Simulation summary

With DFT (r2SCAN), we obtain for substitutional S on Al sites at the IrAl(110)/TaN(0001) interface (WC-type TaN, Ta-terminated) (one solute atom per 1.14 nm², with TaN strained -0.4% and -4.2% to fit a 9:16 surface-cell match at 5.9° rotation) (remark: not checked against measurements; an idealized interface, with no sites tried inside the TaN; the host has moments that may be an artifact; the conductor would break within itself first) a free-surface segregation energy (substitutional, bulk IrAl reference, solute on the IrAl fracture face, negative = binding) of -3.70 eV.

Calculations on Cl substituting for Ir at the metastable form of the coincidence interface of IrAl(110) with O-terminated α-quartz SiO2(0001) (one solute atom per 1.27 nm², with SiO2 strained 1.4% and -0.6% to fit a 10:6 surface-cell match at 0° rotation) with DFT (r2SCAN) (remark: not checked against measurements; an idealized interface, with no sites tried inside the SiO2; the partner has distorted; the clean interface may be only metastable; the host has moments that may be an artifact; the conductor would break within itself first; the fracture surfaces are metastable; the bare oxygen-rich face may have a lower form) yield a free-surface segregation energy (substitutional, bulk IrAl reference, solute on the IrAl fracture face, negative = binding) of -7.07 eV.